Calculated properties

Compound  System  Method  Remark  Maxwellian electron-impact ionization rate coefficient at T_e = 2 eV [m³/s]  Maxwellian electron-impact ionization rate coefficient at T_e = 3 eV [m³/s]  Maxwellian electron-impact ionization rate coefficient at T_e = 5 eV [m³/s]  Maxwellian electron-impact ionization rate coefficient at T_e = 10 eV [m³/s]
gaseous ZnMe(CH2SiMe3)  name: methyl(trimethylsilylmethyl)zinc  binary-encounter-Bethe (BEB) theory on G0W0 levels//ωB97X-D3(BJ)  not checked against measurements  5.7e-16  4.7e-15  3.1e-14  1.6e-13